Calculated properties

compound, system, method, remark, result
"SiOCN glass (H atomic fraction 11%, model stoichiometry Si40O40N18C10H14)", "reaction Si-C + H2S → Si-SH + H-C of one molecule with one Si-C bond, at one 1.88 Å bond picked as typical, with the attacked Si bonded to 2 O, 1 N and 1 C, and the leaving C to 4 Si at angles of 105°, 111° and 122° to the bond, before the molecule comes", r2SCAN+rVV10, the glass is a bond-switching model, Bader atomic charge Q of the attacked silicon centre 3.06 e; Bader charge q(C) of the leaving atom -2.73 e
borosilicate glass with four B to 15 Si (modelled as Si30B8O72), "reaction Si-O + NH3 → Si-NH2 + H-O of one molecule with one Si-O bond, at one 1.61 Å bond picked as typical, with the attacked Si bonded to 4 O, and the leaving O to 2 Si at an angle of 144° to the bond, at the transition state", r2SCAN+rVV10, the glass is a bond-switching model, Bader atomic charge Q of the attacked silicon centre 3.24 e; Bader charge q(O) of the leaving atom -1.51 e; Bader charge of the molecule-derived N -1.52 e; net Bader charge on the transferring H 0.57 e